DFT results

Q: What does r2SCAN meta-GGA give for Zr₃Ru₂ (P4/mmm)?
A: The absorption of a small sphere in water (400 to 700 nm) is 11 μm²/μm³ and the absorption of a small sphere in water (700 to 1350 nm) is 4.6 μm²/μm³.